Ta3NbO10 (space group Amm2) was studied in GGA-PBEsol, where its longest distance from Ta to its first shell of neighbours equals 1.987 Å. TiTa2Si6 (space group C222) (+1.6% [100] uniaxial strain) was studied in GGA-PBEsol, where its longest distance from Ta to its first shell of neighbours equals 2.800 Å and its mean transverse strain equals -0.202 %.